DFT results

r²SCAN+rVV10 gives P6/mmm TaB2(0001) on 6H SiC(0001)B a shortest distance across of 2.36 Å and an interface dipole of -0.16 eV.

r2SCAN meta-GGA predicts that amorphous SiO2/largely crystalline HfO2 with an oxide layer whose cations are 75% Rb and 25% Nb (remark: a learned potential made the glass) has a threshold shift of -1.664 V, an added thickness of 3.032 Å and an energy per cation from its crystalline oxide of -1.629 eV.

r²SCAN+rVV10 gives a film of Cmcm ScSi(010) on P2_1/c ZnAs2(100) (remark: this method failed a lab check: work of separation) a work of separation of 1.33 J/m².

r²SCAN+rVV10 gives a film of Pm-3m ScRh3(110) on P-3m1 Cs2PtC2(10-10) (remark: this method failed a lab check: work of separation) a work of separation of 0.75 J/m².

r²SCAN+rVV10 gives a film of Pm-3m BaNbO3(100) on Pm-3m RuAl(110) a work of separation of 2.34 J/m², a shortest distance across of 2.17 Å and a contact potential of -2.38 eV.

r2SCAN meta-GGA predicts that a LaIr5/CdZnTe2(110) Schottky junction has an interface energy of -0.07 J/m².

r²SCAN+rVV10 predicts that a film of F-43m SiC(110) on F-43m BN(110) has a work of separation of 1.83 J/m², a shortest distance across of 1.62 Å and an interface dipole of -0.09 eV.

r²SCAN+rVV10 gives P21/m Nb2Se3(10-1) on Pm-3m Ca3SnO(110) a shortest distance across of 2.83 Å and an interface dipole of 2.50 eV.

r²SCAN+rVV10 with HSE06 band edges gives a Pa-3 RuS2(100)/P4/nmm SnO(001) stack a valence offset (film less substrate) of -0.50 eV and a conduction offset (film less substrate) of 1.01 eV.

In the lab, Hf on HfO2 shows a Schottky barrier for electrons of 2.15 eV (passive film grown on the metal, in electrolyte, internal photoemission). r²SCAN+rVV10 with HSE06 band edges predicts that Hf(0001) on HfO2(210) (polar orthorhombic hafnia structure) has an electron barrier of 1.62 eV.

r²SCAN+rVV10 with HSE06 band edges gives Ni(001) on KBr(110) (rock salt structure) an electron barrier of 1.84 eV.

r2SCAN meta-GGA gives a ZrOs2/AlGaN2(10-10) Schottky junction an interface energy of 1.03 J/m².

r2SCAN meta-GGA gives amorphous Sc0.5Zr0.5O1.5N0.17 on GaN (remark: a learned potential made the glass) an insulator density of 4.468 g/cm³ and an insulator's optical permittivity of 4.627.

HSE06+SOC gives Si/Si0.6875Ge0.3125 on Si0.75Ge0.25(001) an electron barrier from the first layer into the second of 0.252 eV, a hole barrier from the first layer into the second of -0.204 eV, a computed first layer's gap of 0.961 eV and a computed second layer's gap of 1.009 eV.

r²SCAN+rVV10 with HSE06 band edges gives a P3_121 Te(10-10)/P6_3/mmc MoTe2(0001) stack a valence offset (film less substrate) of 0.47 eV and a conduction offset (film less substrate) of -0.33 eV.

r²SCAN with hybrid band edges predicts that amorphous Pr0.8Al0.2O1.5 on 4H-SiC (remark: a learned potential made the glass; 4f levels left out) has a hole barrier of 1.923 eV.

r2SCAN meta-GGA gives a largely disordered BeW gate electrode on amorphous ZrO2, with 2 O/nm² at the interface (remark: a learned potential made the glass; this method failed its lab check) an effective work function of 4.083 eV.

r2SCAN meta-GGA gives a Hf2Si/AlN(10-10) Schottky junction an interface energy of 2.10 J/m².

r²SCAN+rVV10 predicts that I4/mmm WSi2(110) on P-3m1 La2O3(0001) (remark: this method failed a lab check: work of separation) has a work of separation of 1.15 J/m².

r²SCAN+rVV10 with HSE06 band edges gives Fm-3m Co2FeAl(110)/P-4m2 AlInP2(100) [zincblende (110)] (remark: this method failed a lab check: a barrier's change between two metals on one substrate) an electron barrier of 0.85 eV and a hole barrier of 1.33 eV.

r²SCAN with HSE06 band edges predicts that MgPd on ZnO(0001) (remark: this method failed its lab check) has an electron barrier of -0.81 eV and a hole barrier of 3.31 eV.

r2SCAN meta-GGA gives amorphous Ge0.7Y0.3O1.85 on GaN (remark: a learned potential made the glass) an insulator density of 4.260 g/cm³ and an insulator's optical permittivity of 3.025.

r²SCAN+rVV10 gives a film of P4_2/mnm MgF2(100) on P-6m2 WN(10-10), which rearranged (remark: an idealized interface; this method failed its lab check) an inverse interface capacitance with relaxed ions of -1.1 m²/F and an added equivalent oxide thickness with relaxed ions of -0.4 Å.

r²SCAN+rVV10 with HSE06 band edges gives 1L-WSi2N4 on a Ti(10-10) electrode (remark: the sheet didn't stay whole; this method failed a lab check: a barrier's change between two contacts, against spectra) an electron barrier of 0.231 eV and a hole barrier of 2.463 eV.